DFT results

| Formula | Space group | System | Theory | Calculated smallest valence-to-conduction band gap at the same k-point [eV] |
|---|---|---|---|---|
| monoclinic Cs2CdAsH | No. 11 | - | LDA | 1.329 |
| Sn2Ge3Se2Te3 | C2/m | - | r²SCAN | 0.190 |
| trigonal TiPt2S5Se | No. 156 | +2% (0001) biaxial strain | M06-SX | 1.025 |
| rhombohedral lanthanum yttriate | No. 148 | - | r²SCAN | 4.889 |